Calculated properties

DFT (r2SCAN) gives TiTaSi$_2$As$_2$ (P4mm) a real relative permittivity (n² − k²) at 633 nm of 19 and an ε″(633 nm) of 16.
DFT (r2SCAN) gives LiPt$_3$B (P-62m) a real relative permittivity (n² − k²) at 633 nm of -3.3 and an ε″(633 nm) of 18.
DFT (r2SCAN) predicts that Rh$_2$Ta$_9$S$_6$ (P-62m) has a real relative permittivity (n² − k²) at 633 nm of 4.6 and an ε″(633 nm) of 21.
DFT (r2SCAN) predicts that Ti$_4$SnSiC$_2$ (P-6m2) has a real relative permittivity (n² − k²) at 633 nm of 6.6 and an ε″(633 nm) of 17.
DFT (r2SCAN) gives Ba$_3$Cu$_2$Sn$_7$ (Cmmm) a real relative permittivity (n² − k²) at 633 nm of -6.3 and an ε″(633 nm) of 17.
DFT (r2SCAN) predicts that FeRhGa$_2$ (P4/mmm) has a real relative permittivity (n² − k²) at 633 nm of 1.7 and an ε″(633 nm) of 22.
DFT (r2SCAN) gives Tb$_2$Ni$_2$Al (Immm) a real relative permittivity (n² − k²) at 633 nm of -1.3 and an ε″(633 nm) of 19.
DFT (r2SCAN) gives MgTaCo$_4$ (F-43m) a real relative permittivity (n² − k²) at 633 nm of -4.0 and an ε″(633 nm) of 23.
DFT (r2SCAN) gives Mg$_6$RhAg$_2$ (P-3m1) a real relative permittivity (n² − k²) at 633 nm of -15 and an ε″(633 nm) of 22.
DFT (r2SCAN) gives SrLaPd$_5$Ge$_2$ (P4/mmm) a real relative permittivity (n² − k²) at 633 nm of -4.5 and an ε″(633 nm) of 14.
DFT (r2SCAN) predicts that Mg$_6$AlS$_8$ (Fm-3m) has a real relative permittivity (n² − k²) at 633 nm of 3.2 and an ε″(633 nm) of 0.31.
DFT (r2SCAN) gives TaFeNiAl (F-43m) a real relative permittivity (n² − k²) at 633 nm of 12 and an ε″(633 nm) of 25.
DFT (r2SCAN) predicts that Pd$_5$Ga (Cmmm) has a real relative permittivity (n² − k²) at 633 nm of -12 and an ε″(633 nm) of 18.
DFT (r2SCAN) gives Bi$_2$ScO$_6$ (P321) a real relative permittivity (n² − k²) at 633 nm of 5.0 and an ε″(633 nm) of 3.3.
DFT (r2SCAN) gives Sc$_3$Ag$_4$Si$_4$ (Immm) a real relative permittivity (n² − k²) at 633 nm of 8.5 and an ε″(633 nm) of 24.
r2SCAN+rVV10 predicts that BaBi$_5$ (Cmmm) has a real relative permittivity (n² − k²) at 633 nm of -12 and an ε″(633 nm) of 29.